| crystal | system | theory | shortest bond from adsorbate O to surface Sn [Å] | largest change in Mo-C bond length on adsorption [Å] | largest change in C-O bond length on adsorption [Å] |
|---|---|---|---|---|---|
| Mo(CO)6 on an unpassivated rutile SnO2(110) surface | coverage 0.78 per nm², intact | r²SCAN+rVV10 | 2.46 | -0.053 | 0.017 |